Computed values

| crystal | system | method | remark | result |
|---|---|---|---|---|
| alpha-BeO | substitutional Ir impurity at the Be site | r²SCAN | - | Bader charge of the Ir atom (defect charge +3) 1.91 e; Bader charge of the Ir atom (defect charge +2) 1.64 e; Bader charge of the Ir atom (defect charge +1) 1.30 e; Bader charge of the Ir atom (defect charge -1) 0.39 e; Bader charge of the Ir atom (defect charge -2) -0.27 e; Bader charge of the Ir atom (defect charge -3) -1.01 e |
| tetragonal perovskite TiBaO₃ | substitutional Ir impurity at the Ti site | r²SCAN | the perfect host is probably unstable at 0 K | Bader charge of the Ir atom (defect charge +3) 2.35 e; Bader charge of the Ir atom (defect charge +2) 2.23 e; Bader charge of the Ir atom (defect charge +1) 2.00 e; Bader charge of the Ir atom (defect charge 0) 1.76 e; Bader charge of the Ir atom (defect charge -1) 1.51 e |
| zinc-blende InSb | substitutional Ir impurity at the In site | r²SCAN+rVV10 | - | Bader charge of the Ir atom (defect charge +1) -0.67 e; Bader charge of the Ir atom (defect charge 0) -0.72 e |